Computed values

r2SCAN+rVV10 gives OsCl4F2 (space group P-1) a site moments (Os) of 0.91 μB and a site moments (F) of 0.12 μB. r2SCAN+SOC gives Cu3VSe4 (space group P-43m) a valence split off energy of 0.059 eV, a valence spin splitting of 0.00 meV and a conduction spin splitting of 0.00 meV. DFT-r2SCAN gives MnRh2Si (space group P4/mmm) a reflectance (450 nm) of 51 %, a reflectance (550 nm) of 54 %, a reflectance (633 nm) of 58 % and a reflectance (650 nm) of 57 %. DFT-r2SCAN gives Y5As4Se (space group Immm) a mean Bader basin volume (Y) of 15.7 Å³, a mean Bader basin volume (As) of 33.7 Å³ and a mean Bader basin volume (Se) of 32.4 Å³. DFT-r2SCAN gives PdIrMgSc (space group P4mm) a volume of 16.2 Å³ per atom. DFT-r2SCAN predicts that W3V4Nb2 (space group P-3m1) has a reflectance (450 nm) of 56 %, a reflectance (550 nm) of 56 %, a reflectance (633 nm) of 58 % and a reflectance (650 nm) of 59 %. r2SCAN+rVV10 gives LuCmSe3 (space group Cmcm) a field gradient Vzz (Lu) of -7.03 ×10²¹ V/m², a field gradient's asymmetry (Lu) of 0.16, a quadrupole coupling size (Lu) of 593 MHz and a highest NQR line (Lu) of 127 MHz. DFT-HSE06 predicts that GaCr4V (space group C2/m) has a calculated band gap of 0.00 eV. DFT-r2SCAN gives Cu2PtMn (space group P4/mmm) a quadrupole coupling size (Cu) of 17.2 MHz and a highest NQR line (Cu) of 8.64 MHz. DFT-r2SCAN gives Fe5B2 (space group Cmmm) an energy of formation of -0.19 eV per atom. DFT-r2SCAN gives Ni13Yb4C4 (space group Cmmm) a net moment of 0.00 μB per atom. r2SCAN+rVV10 predicts that Au4RbFrP2 (space group I-4m2) has a calculated least direct gap of 1.25 eV, a calculated band gap with spin-orbit coupling of 1.10 eV and a calculated least direct gap with spin-orbit coupling of 1.10 eV.